NaAgF4 [I4/mcm, tetragonal] / G₀W₀@r2SCAN, before the exciton / calculated QP gap Eg (G₀W₀, no e–h interaction) 5.15 eV
Ca6N3I2F [P-3m1, trigonal] / G₀W₀@r2SCAN, before the exciton / calculated QP gap Eg (G₀W₀, no e–h interaction) 3.49 eV
CdZnS2 [P-4m2, tetragonal] / G₀W₀@r2SCAN, before the exciton / calculated QP gap Eg (G₀W₀, no e–h interaction) 2.83 eV
Li2CaGeO4 [I-42m] / G₀W₀@r2SCAN, before the exciton / calculated QP gap Eg (G₀W₀, no e–h interaction) 7.33 eV